DFT results

1. N4 Sc1 Ti3 (Pm$\bar{3}$m, no. 221): DFT-PBEsol incompressibility 275 GPa
2. Au1 Ni3 (Pm$\bar{3}$m, no. 221): EAM (force field) incompressibility 146 GPa
3. Al1 In1 O3 (R3c, no. 161): SevenNet-0 (machine-learned potential) incompressibility 161 GPa
4. silver aluminum telluride (R$\bar{3}$m, no. 166): SevenNet-l3i5 (machine-learned potential) incompressibility 49 GPa
5. As2 O6 Sr1 (P$\bar{3}$1m, no. 162), on the lattice of CaAs2O6: DFT-r2SCAN incompressibility 178 GPa
6. Co2ZrTiO6 (R3): rigid-ion Morse (force field) incompressibility 146 GPa
7. Rb (Im-3m): DFT (LDA) incompressibility 3 GPa; vs lab value: bulk modulus = 2.66 GPa (298 K, isothermal)
8. B1 indium nitride: GFN1-xTB (tight binding) incompressibility 123 GPa; vs lab value: bulk modulus = 170 GPa (rocksalt)
9. O5 Sn1 W1 (Pmn2$_1$, no. 31): MACE-MPA-0 (machine-learned potential) incompressibility 156 GPa
10. thallium lead iodide (Pm$\bar{3}$m, no. 221): DFT-PBE incompressibility 15 GPa
11. CdZn3Se3Te (Pmm2): Stillinger-Weber (force field) incompressibility 67 GPa
12. Al2 In1 P3 (Cmc2$_1$, no. 36): DFT-PBE incompressibility 75 GPa
13. 1T-platinum diselenide: rVV10 incompressibility 54 GPa
14. SiGe (R-3m): DFT-PBE incompressibility 74 GPa
15. TiSiN2O (Cc): SevenNet-0+D3(BJ) (machine-learned potential) incompressibility 86 GPa
16. iron (Fm$\bar{3}$m, no. 225): DFT (LDA) (remark: doubtful) incompressibility 351 GPa; vs lab value: Fe (α, Im-3m): bulk modulus = 170 GPa